compound	symmetry	system	functional	remark	result
InBi3Te3	R3m	+1% biaxial strain in the (0001) plane	PBE+D3(BJ)	-	elastic strain energy 0.674 meV per atom; mean in-plane stress σ$_∥$ (positive = tensile) 0.282 GPa
orthorhombic YFe$_4$Ge$_2$	No. 58	-	GGA-PBE	-	volume 14.8 Å³/atom
In5PAs3Sb	Cm	-	LAK	doubtful: it includes the strain energy of another functional's geometry	E$_f$ -0.40 eV atom⁻¹
rock-salt lanthanum monophosphide	No. 225	-	LDA	doubtful	density of states within about 0.2 eV of the Fermi energy 0.100 states/eV per atom
trigonal CaMg$_2$Sb$_2$	No. 164	+1.5% biaxial strain in the (0001) plane	GGA-PBEsol	without LO-TO splitting	highest optical phonon frequency at Γ 240 cm^-1
hexagonal Nb$_3$Ti$_2$Ge$_3$	No. 193	-	revTPSS	doubtful: it includes the strain energy of another functional's geometry	E$_f$ -0.67 eV atom⁻¹
Zn2AsBr	R3m	-	LDA	without LO-TO splitting	highest optical phonon frequency at Γ 279 cm^-1
trigonal ZrSnS$_3$Se	No. 156	+1.5% uniaxial strain along [1-100], other dimensions held	PBE+D3(BJ)	doubtful	conduction-band effective mass 0.46 m₀
tetragonal ordered Mg$_{0.5}$Cd$_{0.5}$S	No. 123	-	PET-MAD-S 1.6 (machine-learned potential)	-	E$_f$ -1.21 eV atom⁻¹
orthorhombic W$_2$MoSi$_6$	No. 21	-	GGA-PBE	doubtful: it includes the strain energy of another functional's geometry	E$_f$ -0.34 eV atom⁻¹
rhombohedral ordered LiTa$_{0.5}$Nb$_{0.5}$O$_3$	No. 148	+3% uniaxial strain along [0001]	MACE-MPA-0+D3(BJ) (machine-learned potential)	-	volume 10.9 Å³/atom
tetragonal TlKPb$_2$I$_6$	No. 123	-	GGA-PBE	-	E$_f$ -0.87 eV atom⁻¹
trigonal TiMoCN	No. 156	on the lattice of ZrMoCN	LDA	-	density of states within about 0.2 eV of the Fermi energy 0.931 states/eV per atom; Fermi-surface average of v$_F$ 2.345 10⁵ m/s
orthorhombic ordered Sn$_{0.25}$Ge$_{0.25}$Si$_{0.5}$O$_2$	No. 47	-	r²SCAN	-	calculated minimum direct band gap 3.068 eV
tetragonal In$_5$Bi$_3$	No. 140	at 2 GPa	GGA-PBE	-	density of states within about 0.4 eV of the Fermi energy 0.512 states/eV per atom
Al	R-3c	-	SCAN	-	density of states within about 0.2 eV of the Fermi energy 0.398 states/eV per atom
tetragonal Zr$_4$Ni$_3$As$_8$	No. 115	-	GGA-PBE	-	maximum local spin moment 0.000 Bohr magnetons
trigonal TaReS$_2$Se$_2$	No. 156	-	r²SCAN+rVV10	-	density of states within about 0.2 eV of the Fermi energy 0.717 states/eV per atom
tetragonal ordered Hf$_{0.5}$Zr$_{0.5}$GeO$_4$	No. 119	-4.5% biaxial strain in the (001) plane, other dimensions held	PBE0@PBE	-	calculated minimum direct band gap 7.348 eV
rhombohedral yttrium manganese oxide (YMn2O4)	No. 166	-	PBE+U	-	density of states within about 0.4 eV of the Fermi energy 0.233 states/eV per atom; spin polarisation of the electronic states near the Fermi level 100 %; maximum local spin moment 4.584 Bohr magnetons
Ag3Ga3Sn2	Pmm2	at 2 GPa	PET-OMat-S (machine-learned potential)	-	volume 20.0 Å³/atom
orthorhombic barium tin oxide (BaSnO$_3$)	No. 74	started as Pnma	GGA-PBE	doubtful: it includes the strain energy of another functional's geometry	energy per atom referenced to the Imma structure -0.03 meV per atom
indium(II) selenide (InSe)	-	2D sheet, -0.75% biaxial strain in its plane	PET-OMAD-S (machine-learned potential)	-	elastic strain energy 0.828 meV per atom; mean in-plane 2D stress (positive = tensile) -0.516 N/m
Ga3InO6	Cm	-	GGA-PBEsol	-	crystal density 6.087 g/cc; mean nearest-neighbour distance 1.888 angstrom; unit cell dimension a 12.60 angstrom; unit-cell edge length b 3.141 angstrom; c-axis length 5.942 angstrom; conventional unit-cell parameter β 103.0 deg